Compound & Symmetry & Method & Largest spin moment on one atom [μB] \\
\hline
Ba2CrSeO6 & Fm-3m, cubic & PBE+U & 3.180 \\